We ran r2SCAN+U on CaFeGe2O6 (C2/c) and found that its C46 is 4.1 GPa.

When Sr3Fe2SnO9 (P-3m1) is calculated with r2SCAN+U, the avg. Bader charge (Sr) is 1.64 e, the avg. Bader charge (Fe) is 1.98 e, the avg. Bader charge (Sn) is 2.58 e and the avg. Bader charge (O) is -1.27 e.

We ran hybrid DFT (HSE06) on CeCr2VO6 (R3) and found that its calculated bandgap is 2.3 eV.

When PdGaAl (F-43m) is calculated with DFT (r2SCAN), the bulk elastic modulus is 119 GPa.

We ran DFT (r2SCAN) on LaNiRhSnAs (P4/nmm) and found that its mean atoms-in-molecules (AIM) basin volume for La is 21.4 Å³, its mean atoms-in-molecules (AIM) basin volume for Ni is 13.9 Å³, its mean atoms-in-molecules (AIM) basin volume for Rh is 21.1 Å³, its mean atoms-in-molecules (AIM) basin volume for Sn is 21.5 Å³ and its mean atoms-in-molecules (AIM) basin volume for As is 19.4 Å³.

When the 119Sn Mössbauer parameters of LaPtCuSn2 (P4/nmm) is calculated with DFT (r2SCAN), the mean isomer shift δ with respect to CaSnO3 or SnO2 is 1.65 mm/s.

We ran DFT (r2SCAN) on Sr2YBiO6 (Pn-3) and found that its calculated bandgap is 2.9 eV.

When Rb3AcBi2Se6 (C2/m) is calculated with r2SCAN+rVV10, the number of electrons in occupied 5f states per Ac atom is 0.5, the normalized first moment of the occupied Ac 5f projected density of states about the VBM is -2.57 eV, the number of electrons in occupied 4p states per Se atom is 4.8 and the normalized first moment of the occupied Se 4p projected density of states about the VBM is -1.21 eV.

We ran DFT (r2SCAN) on ScNiZnAl (F-43m) and found that its L* value is 72, its CIE 1976 a* coordinate is 6, its b* coordinate in CIELAB colour space is 5 and its C* value in CIELAB color space is 8.

We ran r2SCAN+rVV10 on LaAuBi (R-3m) and found that its mean atoms-in-molecules (AIM) basin volume for La is 24.0 Å³, its mean atoms-in-molecules (AIM) basin volume for Au is 25.8 Å³ and its mean atoms-in-molecules (AIM) basin volume for Bi is 37.0 Å³.

We ran DFT (r2SCAN) on Na2Tl2MnO6 (C2/m) and found that its net magnetic moment μ is 0.0 μB per atom.

When Ca6AgIn2 (P-3m1) is calculated with DFT (r2SCAN), the number of electrons in occupied 4d states per Ag atom is 9.9, the DOS-weighted average of E − EF over occupied Ag 4d states is -5.11 eV, the number of electrons in occupied 5s states per In atom is 1.6, the DOS-weighted average of E − EF over occupied In 5s states is -5.30 eV, the number of electrons in occupied 5p states per In atom is 3.9 and the DOS-weighted average of E − EF over occupied In 5p states is -1.23 eV.

When Ba2AgZn3Ga4 (P-4m2) is calculated with DFT (r2SCAN), the mean atoms-in-molecules (AIM) basin volume for Ba is 26.3 Å³, the mean atoms-in-molecules (AIM) basin volume for Ag is 23.1 Å³, the mean atoms-in-molecules (AIM) basin volume for Zn is 19.9 Å³ and the mean atoms-in-molecules (AIM) basin volume for Ga is 22.1 Å³.

When CmNi2Pt3 (P6/mmm) is calculated with DFT (r2SCAN), the absolute local spin moment on curium including SOC is 6.67 Bohr magnetons and the total spin moment (SOC included) is 6.72 μB per formula unit.

We ran hybrid DFT (HSE06) on ThCuAsO (P4/nmm) and found that its calculated bandgap is 0.0 eV.

We ran r2SCAN+rVV10 on CsKNpS3 (C2/c) and found that its dNN(Np–S) is 2.52 Å, its dNN(K–S) is 3.03 Å and its dNN(Cs–S) is 3.67 Å.

When RhPtAl (Pnma) is calculated with DFT (r2SCAN), the EFG Vzz (Rh) is -3.22 ×10²¹ V/m², the ηQ(Rh) is 0.46, the EFG Vzz (Al) is 1.81 ×10²¹ V/m², the ηQ(Al) is 0.18, the size of the Al NMR quadrupolar coupling CQ is 6.40 MHz and the position of the highest-frequency peak in the aluminum NQR spectrum is 1.91 MHz.

When Ga4AlSb5 (R3m) is calculated with r2SCAN+rVV10, the ab-plane hole mass is 0.28 mₑ and the hole mass parallel to the c-axis is 0.37 mₑ.

When calcium manganese oxide (P6322) is calculated with r2SCAN+U, the mean atoms-in-molecules (AIM) basin volume for Ca is 12.2 Å³, the mean atoms-in-molecules (AIM) basin volume for Mn is 6.7 Å³ and the mean atoms-in-molecules (AIM) basin volume for O is 14.8 Å³.

We ran DFT (r2SCAN) on CaPdPtGa5 (Imm2) and found that its L* value is 85, its CIE 1976 a* coordinate is 0.00, its b* coordinate in CIELAB colour space is 5 and its C* value in CIELAB color space is 5.

We ran r2SCAN+rVV10 on SnSb6Te10 (R-3m) and found that its electron effective mass in the ab plane is 0.27 mₑ and its electron effective mass along [001] is 0.99 mₑ.

When Sc6PSe2S3 (C2/m) is calculated with DFT (r2SCAN), the bulk elastic modulus is 94 GPa.

When C20H12ClFO2S (P-1) is calculated with r2SCAN+rVV10, the dNN(C–H) is 1.08 Å, the dNN(C–F) is 1.35 Å, the dNN(C–O) is 1.36 Å, the nearest-neighbour spacing d(C–C) is 1.38 Å, the dNN(O–S) is 1.49 Å and the dNN(C–Cl) is 1.74 Å.

We ran DFT (r2SCAN) on La5Bi (Cmmm) and found that its total spin moment (SOC included) is 0.62 μB per formula unit.